[PBEsol] praseodymium(III) oxide in P-3m1, (11-20) plane strained biaxially by -3.6%, remaining dimensions unchanged: average nearest-neighbor distance = 2.284 Å, shortest O nearest-neighbour distance = 2.235 Å, longest O–neighbour distance in the first coordination sphere = 2.555 Å
[r2SCAN] Sn3Nb5C in P63/mcm, in the Nb5Al3C lattice: average nearest-neighbor distance = 2.477 Å, mean bond length between the Sn site and its 11 nearest neighbours = 2.858 Å
[r2SCAN+D3(BJ)] C2N4O4Se3 in C2/c, in the C2N4O4S3 lattice: average nearest-neighbor distance = 1.442 Å, mean bond length between the Se site and its 2 nearest neighbours = 1.778 Å
[PBEsol] CrAsSiO in Pmmn, spins up-down-up-down: average nearest-neighbor distance = 2.247 Å
[r2SCAN+rVV10] K2AsGeH in P21/m, on the lattice of Rb2AsGeH: average nearest-neighbor distance = 2.276 Å, mean first-shell distance ⟨R⟩ for the K site = 2.737 Å
[r2SCAN] RuTiZrPb3O9 in Amm2, (100) plane strained biaxially by +2.4%, remaining dimensions unchanged: average nearest-neighbor distance = 2.052 Å, shortest Zr nearest-neighbour distance = 2.029 Å, longest Zr–neighbour distance in the first coordination sphere = 2.289 Å
[HSE06+D3] C10H6Se2 in P-1, (001) plane strained biaxially by +2%, remaining dimensions unchanged: average nearest-neighbor distance = 1.238 Å, shortest C nearest-neighbour distance = 1.079 Å, longest C–neighbour distance in the first coordination sphere = 1.437 Å
[r2SCAN] Sn8PtPd5 in P2/m, +1.2% shear, axes [001] and [010]: average nearest-neighbor distance = 2.714 Å, shortest Sn nearest-neighbour distance = 2.674 Å, longest Sn–neighbour distance in the first coordination sphere = 3.067 Å
[r2SCAN] Pt6TiY in P4/mmm, +1.12% shear, axes [110] and [001]: average nearest-neighbor distance = 2.759 Å, shortest Y nearest-neighbour distance = 2.838 Å, longest Y–neighbour distance in the first coordination sphere = 2.940 Å
[r2SCAN] BiBaSeS in R3m, in the CaBiSeS lattice: average nearest-neighbor distance = 2.927 Å, mean bond length between the Ba site and its 6 nearest neighbours = 3.097 Å
[r2SCAN] Cd4Au in I4/m, in the AuAg4 lattice: average nearest-neighbor distance = 2.892 Å, mean bond length between the Cd site and its 12 nearest neighbours = 2.906 Å
[r2SCAN] Ti2HfInN4 in P2/m, +2.25% shear, axes [001] and [010]: average nearest-neighbor distance = 2.184 Å, shortest N nearest-neighbour distance = 2.157 Å, longest N–neighbour distance in the first coordination sphere = 2.272 Å
[r2SCAN] Ni2Mo3Ru3 in P4mm, in the W3Mo3Ni2 lattice: average nearest-neighbor distance = 2.621 Å, mean bond length between the Ru site and its 12 nearest neighbours = 2.703 Å
[r2SCAN] C11b AlCr2, +2% uniaxial deformation along [100], cell otherwise fixed: average nearest-neighbor distance = 2.460 Å, shortest Cr nearest-neighbour distance = 2.374 Å, longest Cr–neighbour distance in the first coordination sphere = 2.374 Å
[HSE06] TiMnCl6 in R-3, +2.25% shear, axes [11-20] and [0001]: average nearest-neighbor distance = 2.362 Å, shortest Ti nearest-neighbour distance = 2.337 Å, longest Ti–neighbour distance in the first coordination sphere = 2.342 Å
[HSE06+D3] C2H6Cl5TaTe in Cmc21, +1.8% shear, axes [010] and [001]: average nearest-neighbor distance = 1.647 Å, shortest Te nearest-neighbour distance = 2.121 Å, longest Te–neighbour distance in the first coordination sphere = 2.121 Å